Relaxed structures from a DFT study of Os on Mo's site at the ⟨100⟩ edge dislocation in Mo (Im-3m)

They can include metastable forms and reference structures, such as a clean host or a free molecule. Learned potentials proposed many of the starting structures, and made any amorphous part.

The defect in the dipole's cell (Mo587Os), relaxed in PBEsol with the first 380 atoms held:
588
Lattice="33.1361 0 0 0.0801 30.9729 2.2131 0 0 8.8525" pbc="T T T"
Mo 2.434 0.115 2.214
Mo 15.677 0.063 2.215
Mo 5.752 0.269 2.214
Mo 12.323 0.321 2.215
Mo 9.05 0.395 2.215
Mo 23.997 1.814 2.214
Mo 20.755 1.873 2.214
Mo 27.247 1.895 2.215
Mo 30.522 2.029 2.214
Mo 17.471 2.063 2.214
Mo 0.67 2.172 2.214
Mo 3.99 2.324 2.214
Mo 14.122 2.3 2.215
Mo 7.349 2.524 2.214
Mo 10.694 2.629 2.215
Mo 22.416 4.029 2.215
Mo 25.617 4.036 2.215
Mo 19.206 4.133 2.215
Mo 28.83 4.128 2.214
Mo 15.973 4.303 2.215
Mo 32.056 4.253 2.214
Mo 2.166 4.386 2.214
Mo 5.458 4.538 2.214
Mo 12.685 4.525 2.216
Mo 8.857 4.796 2.215
Mo 24.039 6.228 2.215
Mo 20.884 6.273 2.215
Mo 27.196 6.273 2.215
Mo 17.724 6.394 2.215
Mo 30.359 6.372 2.214
Mo 0.39 6.494 2.215
Mo 3.573 6.622 2.215
Mo 11.289 6.626 2.218
Mo 14.548 6.554 2.215
Mo 6.757 6.777 2.215
Mo 19.416 8.543 2.215
Mo 22.511 8.459 2.215
Mo 25.614 8.457 2.215
Mo 28.721 8.528 2.214
Mo 31.82 8.642 2.214
Mo 16.344 8.687 2.215
Mo 1.76 8.773 2.214
Mo 13.34 8.846 2.216
Mo 4.787 8.926 2.214
Mo 7.712 9.121 2.216
Mo 10.466 9.086 2.216
Mo 21.018 10.728 2.215
Mo 24.078 10.677 2.214
Mo 27.144 10.715 2.214
Mo 30.202 10.817 2.214
Mo 17.98 10.856 2.215
Mo 0.104 10.951 2.214
Mo 14.979 11.032 2.215
Mo 3.113 11.105 2.214
Mo 12.019 11.245 2.215
Mo 6.087 11.284 2.215
Mo 9.059 11.44 2.216
Mo 31.664 13.139 2.214
Mo 1.531 13.295 2.214
Mo 13.554 13.409 2.215
Mo 4.524 13.46 2.214
Mo 7.526 13.598 2.215
Mo 10.556 13.59 2.215
Mo 33.128 15.487 2.214
Mo 2.993 15.645 2.214
Mo 6.005 15.781 2.215
Mo 9.036 15.83 2.215
Mo 12.066 15.757 2.214
Mo 1.456 17.835 2.215
Mo 4.477 17.969 2.215
Mo 10.555 18.044 2.214
Mo 7.514 18.054 2.215
Mo 2.918 20.157 2.215
Mo 5.977 20.26 2.215
Mo 9.043 20.297 2.214
Mo 1.3 22.333 2.214
Mo 4.4 22.446 2.214
Mo 7.506 22.517 2.214
Mo 10.61 22.515 2.213
Mo 2.761 24.602 2.214
Mo 5.925 24.702 2.214
Mo 9.081 24.747 2.214
Mo 1.064 26.721 2.214
Mo 4.29 26.847 2.214
Mo 7.504 26.938 2.214
Mo 10.705 26.945 2.214
Mo 32.45 28.802 2.214
Mo 2.599 28.945 2.214
Mo 5.874 29.08 2.214
Mo 12.366 29.101 2.214
Mo 9.124 29.161 2.214
Mo 30.687 30.859 2.214
Mo 0.778 0.038 4.427
Mo 4.091 0.192 4.427
Mo 13.983 0.196 4.428
Mo 7.407 0.346 4.428
Mo 10.68 0.395 4.428
Mo 22.375 1.824 4.427
Mo 25.617 1.842 4.427
Mo 19.115 1.961 4.427
Mo 28.881 1.958 4.428
Mo 32.161 2.1 4.427
Mo 2.322 2.247 4.427
Mo 15.801 2.174 4.428
Mo 5.661 2.414 4.427
Mo 12.339 2.514 4.428
Mo 9 2.595 4.428
Mo 24.013 4.018 4.428
Mo 20.811 4.069 4.428
Mo 27.222 4.077 4.428
Mo 17.583 4.215 4.428
Mo 30.44 4.188 4.428
Mo 0.538 4.319 4.428
Mo 14.342 4.405 4.428
Mo 3.791 4.456 4.427
Mo 7.144 4.661 4.428
Mo 10.455 4.899 4.429
Mo 22.459 6.238 4.428
Mo 25.615 6.241 4.428
Mo 19.301 6.326 4.428
Mo 28.774 6.317 4.427
Mo 31.938 6.432 4.428
Mo 16.128 6.475 4.428
Mo 1.97 6.557 4.427
Mo 12.932 6.615 4.43
Mo 5.148 6.69 4.428
Mo 8.415 6.878 4.427
Mo 24.06 8.447 4.428
Mo 20.96 8.493 4.428
Mo 27.167 8.486 4.428
Mo 17.872 8.609 4.428
Mo 30.271 8.582 4.427
Mo 0.225 8.705 4.427
Mo 3.281 8.844 4.428
Mo 14.824 8.769 4.429
Mo 11.86 8.926 4.429
Mo 6.259 9.002 4.428
Mo 9.098 9.301 4.43
Mo 22.546 10.692 4.428
Mo 25.611 10.685 4.427
Mo 19.496 10.786 4.428
Mo 28.675 10.76 4.427
Mo 16.474 10.94 4.428
Mo 31.725 10.88 4.427
Mo 1.613 11.026 4.427
Mo 13.495 11.123 4.428
Mo 4.602 11.191 4.428
Mo 7.555 11.398 4.428
Mo 10.557 11.389 4.429
Mo 30.156 13.068 4.427
Mo 0.031 13.216 4.427
Mo 15.046 13.31 4.428
Mo 3.028 13.378 4.427
Mo 6.022 13.54 4.428
Mo 12.062 13.508 4.428
Mo 9.043 13.622 4.428
Mo 31.628 15.407 4.428
Mo 1.492 15.567 4.427
Mo 4.498 15.715 4.428
Mo 13.567 15.676 4.427
Mo 7.518 15.821 4.428
Mo 10.553 15.811 4.428
Mo 33.089 17.759 4.428
Mo 2.965 17.906 4.428
Mo 5.994 18.022 4.428
Mo 12.071 18.002 4.427
Mo 9.035 18.062 4.428
Mo 1.396 20.094 4.428
Mo 4.446 20.214 4.428
Mo 7.51 20.289 4.427
Mo 10.575 20.283 4.427
Mo 2.85 22.392 4.428
Mo 5.954 22.488 4.427
Mo 9.06 22.527 4.427
Mo 1.182 24.542 4.427
Mo 4.346 24.657 4.427
Mo 7.506 24.734 4.427
Mo 10.661 24.736 4.427
Mo 32.583 26.655 4.427
Mo 2.68 26.786 4.427
Mo 5.898 26.898 4.427
Mo 12.31 26.905 4.427
Mo 9.107 26.956 4.427
Mo 0.96 28.874 4.427
Mo 4.24 29.016 4.427
Mo 14.005 29.014 4.428
Mo 7.503 29.132 4.427
Mo 10.745 29.151 4.428
Mo 29.029 30.782 4.428
Mo 32.342 30.936 4.427
Mo 2.434 0.115 6.641
Mo 15.677 0.063 6.641
Mo 5.753 0.269 6.64
Mo 12.323 0.321 6.641
Mo 9.05 0.395 6.641
Mo 23.997 1.814 6.641
Mo 20.755 1.873 6.64
Mo 27.247 1.895 6.641
Mo 30.522 2.029 6.641
Mo 17.471 2.063 6.641
Mo 0.67 2.172 6.641
Mo 3.99 2.324 6.64
Mo 14.122 2.3 6.641
Mo 7.349 2.524 6.641
Mo 10.694 2.629 6.641
Mo 22.416 4.029 6.641
Mo 25.617 4.036 6.641
Mo 19.206 4.133 6.641
Mo 28.83 4.128 6.641
Mo 15.973 4.303 6.641
Mo 32.056 4.253 6.641
Mo 2.166 4.386 6.641
Mo 5.458 4.538 6.64
Mo 12.685 4.525 6.642
Mo 8.857 4.797 6.641
Mo 24.039 6.228 6.641
Mo 20.884 6.273 6.641
Mo 27.196 6.273 6.641
Mo 17.724 6.394 6.641
Mo 30.359 6.372 6.64
Mo 0.39 6.494 6.641
Mo 3.573 6.622 6.641
Mo 11.289 6.626 6.643
Mo 14.548 6.554 6.642
Mo 6.757 6.777 6.641
Mo 19.416 8.543 6.641
Mo 22.511 8.459 6.641
Mo 25.614 8.457 6.641
Mo 28.721 8.528 6.641
Mo 31.82 8.642 6.64
Mo 16.344 8.687 6.642
Mo 1.76 8.773 6.64
Mo 13.34 8.846 6.643
Mo 4.787 8.926 6.641
Mo 7.712 9.121 6.642
Mo 10.466 9.086 6.643
Mo 21.018 10.728 6.641
Mo 24.078 10.677 6.641
Mo 27.144 10.715 6.64
Mo 30.202 10.817 6.64
Mo 17.98 10.856 6.641
Mo 0.104 10.951 6.64
Mo 14.979 11.032 6.641
Mo 3.113 11.105 6.64
Mo 12.019 11.245 6.641
Mo 6.087 11.284 6.641
Mo 9.059 11.44 6.642
Mo 31.664 13.139 6.64
Mo 1.531 13.295 6.64
Mo 13.554 13.409 6.641
Mo 4.524 13.46 6.64
Mo 7.526 13.598 6.641
Mo 10.556 13.59 6.641
Mo 33.128 15.487 6.64
Mo 2.993 15.645 6.641
Mo 6.005 15.781 6.641
Mo 9.036 15.83 6.641
Mo 12.066 15.757 6.641
Mo 1.456 17.835 6.641
Mo 4.477 17.969 6.641
Mo 10.555 18.044 6.64
Mo 7.514 18.054 6.641
Mo 2.918 20.157 6.641
Mo 5.977 20.26 6.641
Mo 9.043 20.297 6.64
Mo 1.3 22.333 6.641
Mo 4.4 22.446 6.641
Mo 7.506 22.517 6.64
Mo 10.61 22.515 6.64
Mo 2.761 24.602 6.641
Mo 5.925 24.702 6.64
Mo 9.081 24.747 6.64
Mo 1.064 26.721 6.64
Mo 4.29 26.847 6.64
Mo 7.504 26.938 6.64
Mo 10.705 26.945 6.64
Mo 32.45 28.802 6.641
Mo 2.599 28.945 6.64
Mo 5.874 29.08 6.64
Mo 12.366 29.101 6.641
Mo 9.124 29.161 6.64
Mo 30.687 30.859 6.641
Mo 0.778 0.038 8.854
Mo 4.091 0.192 8.854
Mo 13.983 0.196 8.854
Mo 7.407 0.346 8.854
Mo 10.68 0.395 8.855
Mo 22.375 1.824 8.854
Mo 25.617 1.842 8.854
Mo 19.115 1.961 8.854
Mo 28.881 1.958 8.855
Mo 32.161 2.1 8.854
Mo 2.322 2.247 8.854
Mo 15.801 2.174 8.855
Mo 5.661 2.414 8.854
Mo 12.339 2.514 8.855
Mo 9 2.595 8.855
Mo 24.013 4.018 8.855
Mo 20.811 4.069 8.854
Mo 27.222 4.077 8.854
Mo 17.583 4.215 8.854
Mo 30.44 4.188 8.854
Mo 0.538 4.319 8.854
Mo 14.341 4.405 8.855
Mo 3.791 4.456 8.854
Mo 7.144 4.661 8.855
Mo 10.456 4.897 8.856
Mo 22.459 6.238 8.855
Mo 25.615 6.241 8.855
Mo 19.301 6.326 8.855
Mo 28.774 6.317 8.854
Mo 31.938 6.432 8.855
Mo 16.128 6.475 8.855
Mo 1.97 6.557 8.854
Mo 12.932 6.615 8.857
Mo 5.148 6.69 8.855
Mo 8.415 6.878 8.854
Mo 24.06 8.447 8.855
Mo 20.96 8.493 8.855
Mo 27.167 8.486 8.854
Mo 17.872 8.609 8.855
Mo 30.271 8.582 8.854
Mo 0.225 8.705 8.854
Mo 3.281 8.844 8.854
Mo 14.824 8.769 8.856
Mo 11.86 8.926 8.856
Mo 6.259 9.002 8.855
Mo 9.098 9.301 8.856
Mo 22.546 10.692 8.854
Mo 25.611 10.685 8.854
Mo 19.496 10.786 8.855
Mo 28.675 10.76 8.854
Mo 16.474 10.94 8.855
Mo 31.725 10.88 8.854
Mo 1.613 11.026 8.854
Mo 13.495 11.123 8.855
Mo 4.602 11.192 8.854
Mo 7.555 11.398 8.854
Mo 10.557 11.389 8.855
Mo 30.156 13.068 8.854
Mo 0.031 13.216 8.854
Mo 15.046 13.31 8.855
Mo 3.028 13.378 8.854
Mo 6.022 13.54 8.855
Mo 12.062 13.508 8.855
Mo 9.043 13.622 8.855
Mo 31.628 15.407 8.854
Mo 1.492 15.567 8.854
Mo 4.498 15.715 8.855
Mo 13.567 15.676 8.854
Mo 7.518 15.821 8.855
Mo 10.553 15.811 8.854
Mo 33.089 17.759 8.855
Mo 2.965 17.906 8.854
Mo 5.994 18.022 8.855
Mo 12.071 18.002 8.854
Mo 9.035 18.062 8.854
Mo 1.396 20.094 8.855
Mo 4.446 20.214 8.854
Mo 7.51 20.289 8.854
Mo 10.575 20.283 8.854
Mo 2.85 22.392 8.854
Mo 5.954 22.488 8.854
Mo 9.06 22.527 8.854
Mo 1.182 24.542 8.854
Mo 4.346 24.657 8.854
Mo 7.506 24.734 8.854
Mo 10.661 24.736 8.853
Mo 32.583 26.655 8.854
Mo 2.68 26.786 8.854
Mo 5.898 26.898 8.854
Mo 12.31 26.905 8.854
Mo 9.107 26.956 8.854
Mo 0.96 28.874 8.854
Mo 4.24 29.016 8.854
Mo 14.005 29.014 8.854
Mo 7.503 29.132 8.854
Mo 10.745 29.151 8.854
Mo 29.029 30.782 8.854
Mo 32.342 30.936 8.854
Mo 22.567 12.93 2.214
Mo 25.608 12.923 2.214
Mo 19.541 13.036 2.215
Mo 28.643 13.008 2.214
Mo 16.538 13.209 2.215
Mo 24.087 15.146 2.214
Mo 21.055 15.211 2.214
Mo 27.115 15.2 2.213
Mo 30.126 15.333 2.214
Mo 18.054 15.386 2.215
Mo 15.066 15.582 2.214
Mo 22.565 17.375 2.213
Mo 25.596 17.379 2.214
Mo 19.554 17.538 2.214
Mo 28.594 17.521 2.215
Mo 31.587 17.681 2.215
Mo 16.576 17.76 2.214
Mo 13.578 17.935 2.214
Mo 24.06 19.532 2.213
Mo 21.085 19.684 2.213
Mo 27.015 19.712 2.213
Mo 18.141 19.939 2.214
Mo 29.998 19.873 2.215
Mo 33.013 20.023 2.215
Mo 15.141 20.12 2.214
Mo 12.103 20.247 2.214
Os 22.574 21.779 2.211
Mo 25.332 21.889 2.213
Mo 19.801 22.116 2.212
Mo 28.306 22.053 2.215
Mo 31.352 22.201 2.215
Mo 16.79 22.285 2.213
Mo 13.709 22.432 2.214
Mo 26.359 24.202 2.214
Mo 21.912 24.269 2.212
Mo 18.59 24.415 2.213
Mo 29.548 24.35 2.214
Mo 32.729 24.479 2.214
Mo 15.404 24.579 2.214
Mo 12.239 24.702 2.214
Mo 24.254 26.175 2.214
Mo 20.483 26.412 2.213
Mo 27.668 26.437 2.215
Mo 30.956 26.587 2.214
Mo 17.162 26.666 2.214
Mo 13.92 26.841 2.214
Mo 22.435 28.344 2.214
Mo 25.772 28.454 2.214
Mo 19.022 28.659 2.214
Mo 29.133 28.651 2.215
Mo 15.656 28.908 2.214
Mo 24.072 30.582 2.214
Mo 20.798 30.651 2.214
Mo 27.368 30.706 2.215
Mo 17.447 30.908 2.214
Mo 24.087 12.914 4.427
Mo 21.051 12.971 4.428
Mo 27.127 12.956 4.427
Mo 18.036 13.117 4.428
Mo 22.57 15.164 4.428
Mo 25.604 15.157 4.428
Mo 19.553 15.29 4.43
Mo 28.622 15.264 4.427
Mo 16.559 15.483 4.428
Mo 24.077 17.361 4.426
Mo 27.094 17.446 4.426
Mo 21.056 17.458 4.425
Mo 30.089 17.601 4.428
Mo 18.072 17.66 4.428
Mo 15.083 17.856 4.427
Mo 22.558 19.578 4.425
Mo 25.55 19.602 4.425
Mo 19.624 19.842 4.424
Mo 28.508 19.789 4.426
Mo 31.503 19.949 4.427
Mo 16.646 20.032 4.426
Mo 13.624 20.189 4.427
Mo 23.989 21.721 4.417
Mo 26.84 21.982 4.424
Mo 29.832 22.131 4.426
Mo 18.3 22.203 4.428
Mo 32.893 22.268 4.427
Mo 15.251 22.365 4.426
Mo 12.162 22.482 4.426
Mo 20.209 24.349 4.42
Mo 27.98 24.285 4.426
Mo 31.153 24.416 4.428
Mo 17.001 24.497 4.425
Mo 13.823 24.649 4.426
Mo 22.672 26.069 4.423
Mo 25.994 26.325 4.427
Mo 29.335 26.519 4.427
Mo 18.79 26.565 4.424
Mo 15.543 26.758 4.426
Mo 24.123 28.379 4.426
Mo 20.785 28.451 4.423
Mo 27.465 28.565 4.427
Mo 30.801 28.729 4.427
Mo 17.326 28.797 4.426
Mo 22.441 30.578 4.427
Mo 25.714 30.63 4.427
Mo 19.139 30.775 4.426
Mo 21.249 22.044 4.458
Mo 24.747 24.113 4.457
Mo 22.568 12.93 6.64
Mo 25.608 12.922 6.64
Mo 19.541 13.035 6.641
Mo 28.644 13.007 6.64
Mo 16.539 13.21 6.641
Mo 24.086 15.149 6.64
Mo 21.056 15.216 6.64
Mo 27.114 15.201 6.64
Mo 30.126 15.332 6.64
Mo 18.054 15.388 6.641
Mo 15.065 15.582 6.64
Mo 22.565 17.391 6.64
Mo 25.591 17.389 6.64
Mo 28.592 17.521 6.641
Mo 19.565 17.558 6.64
Mo 31.587 17.681 6.641
Mo 16.579 17.76 6.64
Mo 13.58 17.935 6.64
Mo 24.058 19.559 6.639
Mo 21.092 19.722 6.64
Mo 27.025 19.704 6.64
Mo 18.136 19.937 6.64
Mo 30.002 19.872 6.641
Mo 33.014 20.023 6.641
Mo 15.139 20.118 6.64
Mo 12.102 20.246 6.64
Mo 22.643 21.859 6.638
Mo 25.406 21.87 6.639
Mo 19.757 22.124 6.638
Mo 28.334 22.051 6.641
Mo 31.359 22.2 6.641
Mo 16.766 22.287 6.64
Mo 13.702 22.432 6.64
Mo 26.377 24.207 6.641
Mo 21.846 24.335 6.638
Mo 18.573 24.423 6.639
Mo 29.551 24.351 6.64
Mo 32.73 24.479 6.64
Mo 15.401 24.581 6.64
Mo 12.238 24.702 6.64
Mo 24.258 26.191 6.64
Mo 20.446 26.437 6.639
Mo 27.674 26.443 6.641
Mo 30.957 26.588 6.641
Mo 17.154 26.669 6.64
Mo 13.918 26.841 6.64
Mo 22.431 28.344 6.641
Mo 25.775 28.455 6.641
Mo 19.004 28.67 6.64
Mo 29.135 28.652 6.641
Mo 15.655 28.909 6.641
Mo 20.798 30.648 6.64
Mo 24.071 30.58 6.64
Mo 27.369 30.707 6.641
Mo 17.446 30.909 6.64
Mo 21.249 22.045 8.818
Mo 24.747 24.113 8.826
Mo 24.087 12.914 8.853
Mo 21.051 12.971 8.853
Mo 27.127 12.956 8.853
Mo 18.036 13.117 8.854
Mo 22.57 15.164 8.852
Mo 25.604 15.157 8.852
Mo 19.553 15.29 8.852
Mo 28.622 15.264 8.853
Mo 16.559 15.483 8.854
Mo 24.077 17.361 8.854
Mo 27.094 17.446 8.854
Mo 21.056 17.458 8.854
Mo 30.089 17.601 8.855
Mo 18.072 17.659 8.852
Mo 15.083 17.856 8.853
Mo 22.558 19.579 8.854
Mo 25.55 19.603 8.855
Mo 19.625 19.841 8.856
Mo 28.509 19.789 8.855
Mo 31.504 19.949 8.855
Mo 16.646 20.032 8.854
Mo 13.624 20.189 8.853
Mo 23.99 21.721 8.86
Mo 26.84 21.982 8.855
Mo 29.832 22.131 8.855
Mo 18.3 22.203 8.85
Mo 32.893 22.268 8.855
Mo 15.251 22.365 8.853
Mo 12.162 22.482 8.854
Mo 20.208 24.35 8.856
Mo 27.98 24.286 8.855
Mo 31.153 24.416 8.854
Mo 17.001 24.497 8.855
Mo 13.823 24.649 8.853
Mo 22.672 26.068 8.857
Mo 25.994 26.325 8.854
Mo 29.335 26.519 8.855
Mo 18.791 26.565 8.856
Mo 15.543 26.758 8.855
Mo 24.123 28.379 8.854
Mo 20.785 28.451 8.856
Mo 27.465 28.565 8.855
Mo 30.801 28.728 8.855
Mo 17.326 28.797 8.855
Mo 22.441 30.579 8.853
Mo 25.714 30.63 8.854
Mo 19.139 30.775 8.855
